Calculated properties

Q: What does r2SCAN+U give for monoclinic La₂NiGeO₆ (P2₁/c, #14)?
A: The formation energy from the elements is -2.8 eV atom⁻¹.

Q: What does r2SCAN+rVV10 give for orthorhombic Gd₂IrTe (Cmcm, #63)?
A: The formation energy from the elements is -1.2 eV atom⁻¹.

Task: estimate the r2SCAN+rVV10 result for monoclinic Hg₃₂Be₆RuSbSe₄₀ (P2, #3).
Answer: formation energy from the elements -0.3 eV atom⁻¹

Task: estimate the DFT-r2SCAN result for monoclinic ordered Ge₀.₅Si₀.₅O₂ (P2₁, #4).
Answer: formation energy from the elements -2.4 eV atom⁻¹